Computed values

Formula	Space group	Case	Method	Result
Cu4 Sn2 Sr1	I4/mcm, No. 140	-	AM05	DOS within ~0.4 eV of EF 0.288 states/eV per atom
Fe1 K1 Se2	C2/c, No. 15	-0.75% isotropic strain within the (001) plane	AM05	theoretical band-gap energy 0.42 eV